DFT results

| formula | space group | case | functional | remark | result |
|---|---|---|---|---|---|
| Al vacancy on Al/Ti-terminated Cmmm Al2Ti(010) | - | ideal cut, lowest-energy termination, with the a axis shorter than b | RPBE | not checked against measurements | effective formation energy (against the bulk, stoichiometric crystal at 300 °C) 1.42 eV |
| Al3Zr | Pm-3m | Al vacancy | r2SCAN | this method missed its lab check on diffusion in compounds | effective formation energy (stoichiometric crystal at 300 °C) 0.66 eV |
| the Ti adatom on Si-terminated FeB-type TiSi(110) | - | top atoms shifted to the lowest form found in the cut's own cell | PBEsol | not checked against measurements; its lowest form is Ti on Si's site plus Si adatom; uses lower magnetic states in which it wasn't relaxed; this form of the face wouldn't be stable in equilibrium | effective formation energy (against the bulk, stoichiometric crystal at 300 °C) 1.02 eV |
| vacancy left by removing one Si atom from the Si/Zr-terminated (111) surface of CrB-type ZrSi | - | ideal cut, lowest-energy termination | PBEsol | not checked against measurements | effective formation energy (against the bulk, stoichiometric crystal at 300 °C) 2.11 eV |